| crystal | space group | theory | calculated band gap [eV] |
|---|---|---|---|
| LaNiPdAl5 | Imm2 | r2SCAN | 0.00 |
| Gd2OSe2 | Pnma | HSE06 | 2.50 |
| CaGeNi | I41md | HSE06 | 0.00 |
| CaCdHP | P63mc | HSE06 | 1.88 |
| Mo2O8U | Pban | HSE06 | 1.23 |
| Zr4AgAu | P4/mmm | r2SCAN | 0.00 |
| CoO3Rb2 | Cmce | r2SCAN+U | 1.81 |
| Cs2CdCr4O14·2H2O | P-1 | HSE06 | 4.18 |